Simulation summary

hydrogenated amorphous SiC with 42 atomic percent hydrogen (simulated as Si₄₀C₄₄H₆₀), reaction Si-C + NH3 → Si-NH2 + H-C of one molecule with one Si-C bond, at one 1.9 Å bond picked as typical, with the attacked Si bonded to 4 C, and the leaving C to 2 H and 2 Si at angles of 106°, 108° and 109° to the bond, at the transition state by r2SCAN+rVV10 (remark: the glass is a bond-switching model) -> imaginary wavenumber ν̃‡ with the spectator glass atoms fixed 478 1/cm, distance between the attacked Si and the leaving C 2.87 Å, distance of the molecule's nitrogen atom from the attacked silicon atom 1.89 Å, r(N_mol···H_transferred) 1.07 Å, leaving C–transferred H separation 1.69 Å
vacancy-compensated Pb-doped Hf₀.₅Zr₀.₅O₂ (monoclinic, P21/c) with 9.38% Pb on cation sites and 4.69% vacancies on O sites, stress-free, one quasi-random Zr15Hf14Pb3O61 cell by r2SCAN+rVV10 (remark: not checked against measurements) -> theoretical band gap (counting any defect levels) 3.3 eV
amorphous oxide of In and Ga in the atomic ratio 1:5, O atom (neighbours Ga at 1.86 Å (which has 4 O), Ga at 1.88 Å (5 O), Ga at 2.10 Å (5 O)), defect-free, quenched sample 2 by HSE06 ΔSCF on r2SCAN geometries (remark: not checked against measurements; a learned potential made the glass) -> oxygen 1s core-level binding energy minus its mean value in the film without defects -0.19 eV
adsorbed SiF on the Si-terminated (111) surface of C54-phase TiSi₂ at a preadsorbed Si coverage of 17.6 atoms nm⁻², 1.36 nm² cell by rev-vdW-DF2 (remark: the surface itself rearranges; the layer rearranges into a lower form than its reference; the layer has a lower arrangement that the search missed; the search may have missed a lower arrangement of the layer) -> nearest-neighbor distance from adsorbate Si to surface Si 2.34 Å, F–Si bond length in the adsorbate 1.62 Å
a-SiO₂ slab with 4.1 surface OH per nm², reaction O-H* + AlMe2(OiPr) → O-AlMe(OiPr)* + CH4 (AlMe2(OiPr) = isopropoxodimethylaluminium), 1.45 nm² cell by rev-vdW-DF2//r2SCAN+rVV10 (remark: not checked against measurements; one patch of a glass that a learned potential made; the slab has a lower form) -> reaction energy from the separated reactants to the separated products -2.94 eV
SiO₂ on polar-face GaN, Ga atom (bonded to 3 N at 1.89 to 2.00 Å and 1 O at 2.01 Å; 2.2 Å from the defect's centre; 0.4 Å into the GaN from the interface at the N face (000-1) of GaN) at interstitial H (charge +1; 2.5 Å into the GaN from the interface at the N face (000-1) of GaN) in a stack by PBEsol ΔSCF on HSE06 geometries (remark: atoms' shifts narrowly missed their lab check; one small model of the interface) -> Ga 2p CLS vs. the mean BE in the defect-free GaN interior 1.37 eV, Ga 2p initial-state shift with respect to the average binding energy in the interior of the GaN without the defect 1.19 eV, Ga 2p core-level shift due to final-state screening, measured from the interior average of the GaN with the defect absent 0.18 eV
B in place of Ga at the 180° domain wall on (10-10) in wurtzite GaN, the zigzag inversion boundary IDB*, charge 0, one defect per 99 Å² of wall, wall moving held flat by HSE06 on r2SCAN+rVV10 geometries (remark: not checked against measurements) -> energy barrier for the DW to step through the point defect, easy direction of motion 3.166 eV, energy barrier for the domain wall to step through the defect in the harder direction 3.186 eV, overall energy barrier for the domain wall to pass the defect, easier direction 3.615 eV, Ea for domain-wall motion past the defect (overall, hard direction) 3.615 eV, domain-wall motion barrier without the defect, for the same wall area 3.425 eV
Cl-substituted β-Ga₂O₃(010) (rearranged, initially clean, 0.7 O replaced per nm², 2 Cl per replaced O), reaction O(surface) + 2 HCl(g) → 2 Cl(surface) + H2O(g), 1.37 nm² cell by r2SCAN+rVV10 (remark: not checked against measurements; a rebuilt layer, which a real surface needn't reach) -> mean energy of reaction for building up this coverage from zero -3.03 eV
amorphous oxide of In and Ga in the atomic ratio 1:1, O atom (bonded to 2 In and 1 Ga; 3.56 Å from the defect) at interstitial H (charge -1; as a hydroxyl; nearest metals In at 2.6 Å, In at 2.7 Å, Ga at 2.8 Å, In at 2.8 Å and In at 3.0 Å) by HSE06 on r2SCAN geometries (remark: such values missed their lab check; a learned potential made the glass; the structure isn't a minimum in HSE06; metals trap two of the electrons, and in HSE06 such forms are almost never as stable as charge +1; includes a lasting rearrangement of the glass) -> ¹⁷O quadrupole coupling C_Q (eQV_zz/h) 5.04 MHz
layered hexagonal (held flat) AlN with In on 8.33% of the cation sites, clamped to the wurtzite phase's (0001) plane at 0% biaxial strain, one quasi-random Al44In4N48 cell by r2SCAN (remark: not checked against measurements) -> energy relative to the wurtzite film 476.6 meV per formula unit
bare Ti(0001), etch step CHF3(g) → CHF (on 3 Ti) + 2 F (each on 3 Ti) (CHF3 breaking its C-F bond), 1.19 nm² cell by transition-state theory on rev-vdW-DF2//r2SCAN+rVV10 (remark: not checked against measurements; its electronic state is in doubt; r2SCAN+rVV10's magnetism here may be an artefact) -> log10 r (r in s⁻¹ per free site) from the gas phase at 1 Torr, 25 °C 0.3, log10 r (r in s⁻¹ per free site) from the gas phase at 1 Torr, 250 °C 1.4, log10 r (r in s⁻¹ per free site) from the gas phase at 1 Torr, 600 °C 2.2, log10 k_ads→TS (s⁻¹) at 25 °C, adsorbed state as reactant 8.0, log10 k_ads→TS (s⁻¹) at 250 °C, adsorbed state as reactant 9.9
SiH(OH)(CH₃)(SiH₃) + H₂O₂ → Si(OH)₂(CH₃)(SiH₃) + H₂O (in water), undissociated molecules at 1 mol/L in pure water, no explicit solvent by PBE0-D3(BJ)/SMD//B3LYP-D4 (remark: checked against only a few measurements) -> Gibbs free energy change for the reaction at 25 °C -434.5 kJ/mol